Calculated properties

LaZnSi (P-6m2), Li substituting for Zn, 1 in 8 by DFT-r2SCAN -> density of states within about 0.4 eV of the Fermi energy 0.598 states/eV per atom
intermetallic Ca₅Au₂ (P1̄), Hf incorporated on the Ca sublattice (3-fold site), 1/20 substitution by DFT-PBEsol -> density of states within about 0.4 eV of the Fermi energy 0.885 states/eV per atom
CN₂Ti₂V (I4/mmm), Ni incorporated on the vanadium sublattice, 1/5 substitution by DFT-PBEsol -> density of states within about 0.4 eV of the Fermi energy 0.415 states/eV per atom
intermetallic Ba₂Zn₃In₄Sn (P4̄m2) by DFT-r2SCAN -> density of states within about 0.4 eV of the Fermi energy 0.370 states/eV per atom
TaW₂N₃ (tantalum tungsten nitride) (P3m1), neutral W vacancy (site 3 of 4), supercell of 48 atoms by OFR2 -> density of states within about 0.4 eV of the Fermi energy 0.503 states/eV per atom
CoMg2In2 (P4/mmm) by LAK -> density of states within about 0.4 eV of the Fermi energy 0.445 states/eV per atom
Pd₂SSeTe₂, Br incorporated on the Se sublattice in a sheet, 1/4 substitution by vdW-DF-cx -> density of states within about 0.4 eV of the Fermi energy 0.476 states/eV per atom
GeSi₁₀Sn₃ (Cm), Bi incorporated on the Si sublattice (site 9 of 10), 1/50 substitution by r2SCAN+SOC -> density of states within about 0.4 eV of the Fermi energy 0.122 states/eV per atom
Mo₃NbS₄Se₄ (Pmm2), neutral antisite Se on the Mo sublattice (site 1 of 3), supercell of 24 atoms by DFT-r2SCAN -> density of states within about 0.4 eV of the Fermi energy 0.442 states/eV per atom
Hf3MnN (Cmcm), neutral Hf vacancy (site 1 of 2), 30-atom cell by DFT-HSE06 (remark: doubtful: the cells may be in different spin or electronic states, so their differences needn't come from the stated change) -> density of states within about 0.4 eV of the Fermi energy 0.453 states/eV per atom
intermetallic BaSrZnAl (R3m) by DFT-r2SCAN -> density of states within about 0.4 eV of the Fermi energy 0.892 states/eV per atom
intermetallic Mg₆YAg₄ (P6̄m2), neutral Ag vacancy (9-fold site), supercell of 33 atoms by TPSS -> density of states within about 0.4 eV of the Fermi energy 0.440 states/eV per atom
Sc₂Cu₆Ge (scandium copper germanide) (C2/m) by OFR2 -> density of states within about 0.4 eV of the Fermi energy 0.524 states/eV per atom
Ge₆Si₅Sn₅ (P3m1) by r2SCAN+D3(BJ) -> density of states within about 0.4 eV of the Fermi energy 0.109 states/eV per atom
W₂Fe₃P (tungsten iron phosphide) (P6₃/mmc) by optPBE-vdW -> density of states within about 0.4 eV of the Fermi energy 1.155 states/eV per atom, spin polarization ratio near the Fermi energy -32.46 %, largest atomic spin magnetic moment 1.304 μ_B
AgAu₂Mg₂Sc₂Zn (P4̄m2), neutral Sc vacancy, supercell of 32 atoms by r2SCAN+SOC -> density of states within about 0.4 eV of the Fermi energy 0.511 states/eV per atom